Calculations on Fe2AlGe (Fm-3m) with DFT (r2SCAN) yield a DOS near E_F (about ±0.4 eV) of 0.770 states/eV per atom, a spin polarisation near the Fermi level of -26.14 % and a largest single-site spin moment (m_max) of 0.157 μB.

With DFT (r2SCAN), we obtain for a Li dopant on a Cu site (Li_Cu) in LaCu2Sb2Se2O4 (I4/mmm) (1 out of 8) a DOS near E_F (about ±0.4 eV) of 0.262 states/eV per atom.

With vdW-DF2, we obtain for RuCo3Ni2Cu2 (P-1) a DOS near E_F (about ±0.4 eV) of 1.386 states/eV per atom, a spin polarisation near the Fermi level of -35.93 % and a largest single-site spin moment (m_max) of 1.417 μB.

Calculations on a Ni dopant on a Cr site (Ni_Cr) in WCr2 (Fd-3m) (1 out of 16) with DFT (r2SCAN) yield a DOS near E_F (about ±0.4 eV) of 1.123 states/eV per atom.

With r²SCAN+rVV10, we obtain for a neutral Zr-site vacancy (V_Zr) in Zr2Ti2CrN5 (I4/mmm) (simulation box of 50 atoms) a DOS near E_F (about ±0.4 eV) of 0.316 states/eV per atom, a spin polarisation near the Fermi level of 4.85 %, a net spin magnetization integrated over the cell of 14.7 μB and a largest single-site spin moment (m_max) of 2.689 μB.

Calculations on ZrMoSi (Pnma) with hybrid DFT (HSE06) yield a DOS near E_F (about ±0.4 eV) of 0.349 states/eV per atom.

With optB86b-vdW, we obtain for Cd substituting for In (7-fold site) in Pt3In4 (R-3m) (1 in 16) a DOS near E_F (about ±0.4 eV) of 0.411 states/eV per atom.

Calculations on a neutral C-site vacancy (V_C) (site 1 of 3) in Nb6C5N (P-31m) (simulation box of 36 atoms) with MS2 yield a DOS near E_F (about ±0.4 eV) of 0.432 states/eV per atom.

With TASK, we obtain for a neutral Ta-site vacancy (V_Ta) (site 2 of 3) in TiTa3Mo4 (P4/mmm) (simulation box of 32 atoms) a DOS near E_F (about ±0.4 eV) of 0.878 states/eV per atom.

Calculations on a neutral Pt-site vacancy (V_Pt) in PtZn3 (Pm-3m) (simulation box of 32 atoms) with optB86b-vdW yield a DOS near E_F (about ±0.4 eV) of 0.313 states/eV per atom.

Calculations on a neutral Ru-site vacancy (V_Ru) in Zr5Ru (P4/mmm) (simulation box of 24 atoms) with DFT (r2SCAN) (remark: doubtful: the average over energy may be far from the value at the Fermi level itself, and can even change the other way) yield a DOS near E_F (about ±0.4 eV) of 1.111 states/eV per atom.

With DFT (PBEsol), we obtain for Zr6PdIn (Pm-3) a DOS near E_F (about ±0.4 eV) of 1.042 states/eV per atom.

With hybrid DFT (HSE06), we obtain for a neutral Sr vacancy in Sr2Pd3Ge (R-3m) (24-atom cell) a DOS near E_F (about ±0.4 eV) of 0.246 states/eV per atom.

Calculations on a neutral Zn-on-Zr antisite defect (Zn_Zr) in ZrZn3 (P6_3/mmc) (simulation box of 24 atoms) with hybrid DFT (HSE06) yield a DOS near E_F (about ±0.4 eV) of 0.367 states/eV per atom.

With DFT (PBEsol), we obtain for rutile-type WO2 a DOS near E_F (about ±0.4 eV) of 0.310 states/eV per atom.

Calculations on Ta19VMo12 (I4mm) with hybrid DFT (HSE06) yield a DOS near E_F (about ±0.4 eV) of 0.739 states/eV per atom.

With hybrid DFT (HSE06), we obtain for a Ru dopant on an Ir site (Ru_Ir) (11-fold site) in Mg2Ta2Ir3 (R-3m) (1 out of 12) a DOS near E_F (about ±0.4 eV) of 0.287 states/eV per atom.

With TPSS, we obtain for Co substituting for Ir (site 3 of 3) in VCr4Ir5 (P4/mmm) (20% Co) a DOS near E_F (about ±0.4 eV) of 1.066 states/eV per atom.

Calculations on a P dopant on an O site (P_O) (site 1 of 2) in Cu4O3 (I4_1/amd) (1 out of 12) with hybrid DFT (HSE06) (remark: doubtful: the average over energy may be far from the value at the Fermi level itself, and can even change the other way) yield a DOS near E_F (about ±0.4 eV) of 0.091 states/eV per atom and a spin polarisation near the Fermi level of -52.84 %.

Calculations on a W dopant on a Cr site (W_Cr) (site 1 of 2) in Cr2HfZrN4 (R3m) (1 out of 8) with DFT (PBEsol) yield a DOS near E_F (about ±0.4 eV) of 0.391 states/eV per atom, a spin polarisation near the Fermi level of 7.14 %, a net spin magnetization integrated over the cell of 14.78 μB and a largest single-site spin moment (m_max) of 2.198 μB.

With DFT (r2SCAN), we obtain for a Sc dopant on a Ta site (Sc_Ta) in A15 Ta3Au (Pm-3n) (Sc doping level: 8.33%) a DOS near E_F (about ±0.4 eV) of 0.924 states/eV per atom.

Calculations on a vanadium dopant on a Cr site in HfNbCr4 (F-43m) (1 out of 16) with hybrid DFT (HSE06) yield a DOS near E_F (about ±0.4 eV) of 0.397 states/eV per atom.

Calculations on Pd substituting for Ag (14-fold site) in Mg4Au2Ag3 (P-3m1) (1 in 12) with DFT (r2SCAN) yield a DOS near E_F (about ±0.4 eV) of 0.267 states/eV per atom.

Calculations on a Ga dopant on a Zn site (Ga_Zn) (5-fold site) in Ca3Cu3Zn8 (C2/m) (1 out of 16) with DFT (r2SCAN) yield a DOS near E_F (about ±0.4 eV) of 0.396 states/eV per atom.